First-principles data

Calculations on the (11-20) surface of hexagonal CdTe (11.5 Å film) with optB88-vdW yield an E_surf of 0.31 J m⁻².

In experiments on Si3N4 (phase not stated), the mean surface energy is 1.8 J/m² (clean powder). Calculations on the (0001) surface of β-Si3N4 (4.4 Å film) with r2SCAN (remark: doubtful: it includes the strain energy of another functional's geometry) yield an E_surf of 3.19 J m⁻².